PtNiMg4Ba2 in Pm was studied in GGA-PBEsol, where its mean distance from the Ni site to its 9 nearest neighbours equals 2.922 Å.
Sc4TiCd5 in P4/mmm was studied in TM, where its density of states within about 0.2 eV of the Fermi level equals 0.920 states/eV per atom, its spin polarisation near the Fermi level equals 1.30 % and its largest spin moment on one atom equals 0.734 μB.
AlPt3CuTi in Amm2 was studied in revTPSS (remark: doubtful: it includes the strain energy of another functional's geometry), where its formation energy equals -0.7 eV per atom.
CuPtBa2 in R3m was studied in HSE06, where its density of states within about 0.2 eV of the Fermi level equals 0.729 states/eV per atom, its mean Fermi velocity equals 3.954 10⁵ m/s, its shear modulus (Hill average) equals 6.75 GPa, its Young's modulus (Hill average) equals 17.99 GPa, its elastic constant C11 equals 50.72 GPa and its elastic constant C12 equals 23.36 GPa.